Calculated properties

Task: estimate the r²SCAN result for tetragonal LuTiSn (P4/nmm, #129).
Answer: volume 23 Å³/atom